First-principles data

Si: the Si(001) surface with 3 N and 2 O added, structure 52b744
functional: PBEsol
energy from the start: -5.03 eV